Simulation summary

We ran PBEsol (partly with r²SCAN force constants) + T-matrix and Boltzmann transport on Sc on the Mg site (ScMg) in cubic MgO (Fm3̄m) (charge state +1, free-carrier scattering neglected) (remark: the same calculation in r2SCAN missed its lab check on dopants that give free carriers; the defect's scattering is probably a little low) and found that its κ_L at 300 K with 1 × 10¹⁷ defects/cm³ is 54.2 W/m-K, its κ_L at 300 K with 1 × 10¹⁸ defects/cm³ is 54.2 W/m-K, its lattice thermal conductivity at 300 K for a defect concentration of 1 × 10¹⁹ cm⁻³ is 53.5 W/m-K, its κ_L at 300 K with 1 × 10²⁰ defects/cm³ is 48.4 W/m-K and its lattice thermal conductivity at 300 K for a defect concentration of 1 × 10²¹ cm⁻³ is 32.3 W/m-K.
We ran r²SCAN + T-matrix and Boltzmann transport on S on O's site in β-Ga2O3 (C2/m) (threefold (two octahedral Ga neighbors) O site, neutral, averaged over directions) (remark: this method missed its lab check) and found that its κ_L at 300 K with 1 × 10¹⁷ defects/cm³ is 18.7 W/m-K, its κ_L at 300 K with 1 × 10¹⁸ defects/cm³ is 18.7 W/m-K, its lattice thermal conductivity at 300 K for a defect concentration of 1 × 10¹⁹ cm⁻³ is 18.6 W/m-K, its κ_L at 300 K with 1 × 10²⁰ defects/cm³ is 17.4 W/m-K and its lattice thermal conductivity at 300 K for a defect concentration of 1 × 10²¹ cm⁻³ is 12.6 W/m-K.
When Fe on the Si site (FeSi) in 3C-SiC (with 1 × 10²⁰ cm⁻³ of charge-neutral defects) is calculated with HSE06 (partly with r²SCAN force constants) + T-matrix and Boltzmann transport (remark: the same calculation in r2SCAN missed its lab check; may not be converged in the phonon mesh; from a small supercell, whose images affect the defect strongly), the phonon thermal conductivity k_ph at 300 K for a Casimir length of 20 nm is 32.0 W/m-K, the phonon thermal conductivity k_ph at 300 K for a Casimir length of 100 nm is 74.7 W/m-K and the phonon thermal conductivity k_ph at 300 K for a Casimir length of 1000 nm is 146 W/m-K.
When substitutional Ta (TaSi) in Si-I (q = -1, S = 2/2, without phonon–carrier scattering, n_def = 1×10²⁰ cm⁻³) is calculated with r²SCAN + T-matrix and Boltzmann transport (remark: this method missed its lab check on dopants that give free carriers; leaves out scattering by the defect's spin or reorientation), the phonon thermal conductivity k_ph at 300 K for a Casimir length of 20 nm is 12.4 W/m-K, the phonon thermal conductivity k_ph at 300 K for a Casimir length of 100 nm is 22.3 W/m-K and the phonon thermal conductivity k_ph at 300 K for a Casimir length of 1000 nm is 31.2 W/m-K.
When substitutional K (KC) in diamond (C) (q = +1, 2S = 2, no scattering by free electrons or holes) is calculated with PBEsol (partly with r²SCAN force constants) + T-matrix and Boltzmann transport (remark: the same calculation in r2SCAN missed its lab check on dopants that give free carriers; leaves out scattering by the defect's spin or reorientation; from a small supercell, whose images affect the defect strongly; rough, as it relaxed to another structure than r2SCAN's; that move may be an artifact of one k-point; rough, as its distortion may be an artifact of one k-point), the κ_L at 300 K with 1 × 10¹⁷ defects/cm³ is 2290 W/m-K, the κ_L at 300 K with 1 × 10¹⁸ defects/cm³ is 2120 W/m-K, the lattice thermal conductivity at 300 K for a defect concentration of 1 × 10¹⁹ cm⁻³ is 1420 W/m-K and the κ_L at 300 K with 1 × 10²⁰ defects/cm³ is 514 W/m-K.
We ran PBEsol (partly with r²SCAN force constants) + T-matrix and Boltzmann transport on N on the O site (NO) in monoclinic HfO₂ (P2₁/c) (O_3c site, defect charge -1, N_def = 1×10²⁰ cm⁻³, scattering by carriers omitted, directional average) (remark: the same calculation in r2SCAN missed its lab check on dopants that give free carriers; the defect's scattering is probably a little low; the host's anharmonic force constants fit less well than usual) and found that its phonon thermal conductivity k_ph at 300 K for a Casimir length of 20 nm is 5.23 W/m-K, its phonon thermal conductivity k_ph at 300 K for a Casimir length of 100 nm is 8.23 W/m-K and its phonon thermal conductivity k_ph at 300 K for a Casimir length of 1000 nm is 11.4 W/m-K.
We ran PBEsol (partly with r²SCAN force constants) + T-matrix and Boltzmann transport on H on the O site (HO) in α-BeO (+1 charge state, 1 × 10²⁰ defects per cm³, excluding scattering by free carriers, isotropic average) (remark: the same calculation in r2SCAN missed its lab check on dopants that give free carriers; the defect's scattering is probably a little low) and found that its phonon thermal conductivity k_ph at 300 K for a Casimir length of 20 nm is 44.7 W/m-K, its phonon thermal conductivity k_ph at 300 K for a Casimir length of 100 nm is 97.4 W/m-K and its phonon thermal conductivity k_ph at 300 K for a Casimir length of 1000 nm is 159 W/m-K.
We ran HSE06 (partly with r²SCAN force constants) + T-matrix and Boltzmann transport on a Cu interstitial defect (Cuᵢ) in zinc-blende BP (F4̄3m) (q = +1, n_def = 1 × 10²⁰ cm⁻³, no scattering by free carriers) (remark: the same calculation in r2SCAN missed its lab check on dopants that give free carriers) and found that its lattice thermal conductivity at 300 K with defect scattering from force-constant changes only (defect mass neglected) is 327 W/m-K.
When rhombohedral ZnInGaO₄ (R3m) (isotropic average, assuming an ordered atomic arrangement) is calculated with HSE06 (partly with r²SCAN force constants) + Boltzmann transport (3- and 4-phonon scattering) (remark: not checked against measurements; the real, disordered material conducts heat much less well), the lattice thermal conductivity at 300 K without isotope scattering is 25.9 W/m-K.
We ran PBEsol (partly with r²SCAN force constants) + T-matrix and Boltzmann transport on substitutional O (OGe) in diamond-cubic Ge (charge state -1, 1 unpaired electron, off-center O, resembling a vacancy-interstitial pair, phonon-carrier scattering neglected, defect concentration 1×10²⁰ cm⁻³) (remark: the same calculation in r2SCAN missed its lab check on dopants that give free carriers; leaves out scattering by the defect's spin or reorientation; from a small supercell, whose images affect the defect strongly; the host's gap nearly or wholly closes in this functional; rough, as an atom is too loosely held to be harmonic; the force constants are rough; sensitive to a small gap between the defect's levels) and found that its phonon thermal conductivity k_ph at 300 K for a Casimir length of 20 nm is 4.68 W/m-K, its phonon thermal conductivity k_ph at 300 K for a Casimir length of 100 nm is 7.19 W/m-K and its phonon thermal conductivity k_ph at 300 K for a Casimir length of 1000 nm is 9.89 W/m-K.
We ran HSE06 (partly with r²SCAN force constants) + T-matrix and Boltzmann transport on Au on the In site (AuIn) in ZB InP (q = -2, n_def = 1 × 10²⁰ cm⁻³, no scattering by free carriers) (remark: the same calculation in r2SCAN missed its lab check on dopants that give free carriers) and found that its lattice thermal conductivity at 300 K with defect scattering from the mass difference only is 34.0 W/m-K.
When Mn on the Si site (MnSi) in β-Si₃N₄ (q = -2, S = 5/2, n_def = 1×10²⁰ cm⁻³, without phonon–carrier scattering, orientational average) is calculated with r²SCAN + T-matrix and Boltzmann transport (remark: this method missed its lab check on dopants that give free carriers; leaves out scattering by the defect's spin or reorientation; may not be converged in the phonon mesh; this method makes the pure crystal's conductivity far too high), the lattice thermal conductivity at 300 K with defect scattering from the mass difference only is 153 W/m-K.